Calculated properties

Within DFT (PBEsol), the (100) surface of intermetallic BaYBi (I4/mmm) (4.9 Å thick layer) is found to have a surface energy σ of 0.69 J/m².